Formula & Method & Remark & Result \\
\hline
interstitial Cl in amorphous In2O3 & HSE06 (relaxed in HSE06) & a learned potential made the glass; not checked against measurements; a lower hop is often missed; one hop doesn't show how mobile it is & site-to-site standard deviation of the lowest single-hop migration barrier of Cl in charge state -1 0.59 eV \\
interstitial H in amorphous In-Ti oxide (In:Ti = 5:1) & DFT (r2SCAN) & a learned potential made the glass; not checked against measurements; in r2SCAN it would probably ionise first at some sites & SD over sites of the lowest one-hop barrier, H moving among the metal atoms, q = -1 0.37 eV \\
interstitial H in amorphous In-Ge oxide (In:Ge = 5:1) & DD-PBE0 & a learned potential made the glass; not checked against measurements & standard deviation among sites of the lowest single-hop oxygen-to-oxygen proton hopping barrier, charge state +1 0.31 eV \\
O interstitial in amorphous In-Ga-Zn-O (In:Ga:Zn = 2:1:1) & hybrid DFT (HSE06) & a learned potential made the glass; not checked against measurements; it may sooner change its charge at most sites; a lower hop is often missed & standard deviation over sites of the lowest single-hop barrier (charge -2, the spare oxide ion moves on) 0.30 eV; standard deviation over sites of the lowest single-hop barrier (charge 0, the O-O bond passes to another pair of O) 0.25 eV \\
Cl occupying the oxygen site in amorphous 1:3:6 In-Ga-Zn oxide & HSE06 (relaxed in HSE06) & a learned potential made the glass; not checked against measurements; a lower hop is often missed; one hop doesn't show how mobile it is; the sites that gave a value needn't be typical & site-to-site standard deviation of the lowest single-hop migration barrier of Cl in charge state +1 0.90 eV \\
amorphous indium zinc oxide (In:Zn = 5:1 in atomic ratio) with interstitial oxygen & DFT (r2SCAN) & a learned potential made the glass; not checked against measurements; it may sooner change its charge at most sites; a lower hop is often missed & standard deviation over sites of the lowest single-hop barrier (charge -2, the spare oxide ion moves on) 0.33 eV; standard deviation over sites of the lowest single-hop barrier (charge 0, the O-O bond passes to another pair of O) 0.19 eV \\
amorphous indium antimony oxide (In:Sb = 5:1 in atomic ratio) with interstitial hydrogen & DFT (r2SCAN) & a learned potential made the glass; not checked against measurements & standard deviation among sites of the lowest single-hop oxygen-to-oxygen proton hopping barrier, charge state +1 0.23 eV \\
interstitial H in amorphous In-Sn-Zn oxide (In:Sn:Zn = 1:1:1) & DD-PBE0 & a learned potential made the glass; not checked against measurements; only 5 of 18 sites gave a value; a larger cell would probably lower r2SCAN's barrier at some sites & inter-site standard deviation of the lowest single-step barrier, metal-bound H to hydroxyl, charge -1 0.28 eV \\
amorphous indium aluminum oxide (In:Al = 2:1 in atomic ratio) with interstitial hydrogen & HSE06 (relaxed in HSE06) & a learned potential made the glass; not checked against measurements; in r2SCAN it would probably ionise first at some sites & SD over sites of the lowest one-hop barrier, H moving among the metal atoms, q = -1 0.35 eV \\
interstitial H in amorphous Ga-Zn oxide (Ga:Zn = 1:1) & hybrid DFT (HSE06) & a learned potential made the glass; not checked against measurements; in r2SCAN it would probably ionise first at some sites; a larger cell would probably lower r2SCAN's barrier at some sites & inter-site standard deviation of the lowest single-step barrier, metal-bound H to hydroxyl, charge -1 0.35 eV \\
F occupying the oxygen site in amorphous 3:1:2 In-Ga-Zn oxide & HISS & a learned potential made the glass; not checked against measurements; a lower hop is often missed; one hop doesn't show how mobile it is; the sites that gave a value needn't be typical & site-to-site standard deviation of the lowest single-hop migration barrier of F in charge state +1 0.58 eV \\
amorphous indium hafnium oxide (In:Hf = 5:1 in atomic ratio) with interstitial hydrogen & DD-PBE0 & a learned potential made the glass; not checked against measurements; only 7 of 18 sites gave a value; in r2SCAN it would probably ionise first at some sites; a larger cell would probably lower r2SCAN's barrier at some sites & inter-site standard deviation of the lowest single-step barrier, metal-bound H to hydroxyl, charge -1 0.28 eV \\